Computed values

Q: What does r2SCAN+rVV10 give for Al6Sb4Te3 (21-34) (R3) (remark: may be polar)?
A: The specific surface energy is 0.67 J/m2.

Task: estimate the r2SCAN+rVV10 result for MgGaAsTe (010) (Pca21).
Answer: specific surface energy 0.46 J/m2

Task: estimate the r2SCAN result for alpha-Ti3AlC2.
Answer: calculated energy gap 0.00 eV
Experiment gives it a band gap of 0 eV (MAX phase, a metal, no gap).

Q: What does r2SCAN give for NaLiYScSeS3 (0001) (R3m) (remark: may be polar)?
A: The specific surface energy is 1.16 J/m2.

Task: estimate the r2SCAN+rVV10 result for SbTe4 (20-3) (C2/m).
Answer: specific surface energy 0.31 J/m2

Q: What does HSE06 give for Ac2Si2O7 (P21/c)?
A: The calculated energy gap is 6.37 eV.

Task: estimate the r2SCAN+rVV10 result for Hf3Sn5S12 (R-3m).
Answer: G 20 GPa and modulus of elasticity 52 GPa

Task: estimate the AMSET without the carriers' screening of phonons (r2SCAN's bands fitted to HSE06's, with spin-orbit coupling) result for BiInSe3 (R3m).
Answer: peak n-type thermoelectric power factor S²σ at 600 K along the most favorable axis, from AMSET 5.1 μW/(cm K²), AMSET n-type conductivity at 600 K for n = 10¹⁹ cm⁻³ 51 S/cm and AMSET-calculated mobility at 600 K for an electron concentration of 10¹⁹ cm⁻³ 32 cm²/Vs